Rh (fcc) sigma-9 (221)[1$\bar{1}$0] symmetric tilt boundary containing Zn, one segregated atom for every 0.87 nm² of boundary; r²SCAN (remark: not checked against measurements; the host has moments that may be an artifact); E(solute at its most stable site on either fracture surface) − E(solute on a substitutional site in bulk Rh) -0.80 eV